First-principles data

HSE06+D3 predicts that rhombohedral Mg3Al2O3N2 (R3m) has a magnetic moment of 0.0 μB/atom.
r2SCAN+rVV10 predicts that orthorhombic Ba6Ti4O13(O2) (Pmma) has a magnetic moment of 0.0 μB/atom.
r2SCAN+rVV10 gives tetragonal KTaN2 (P4/nmm) a magnetic moment of 0.0 μB/atom.
r²SCAN predicts that rhombohedral Hf2Pb2B (R-3m) has a magnetic moment of 0.0 μB/atom.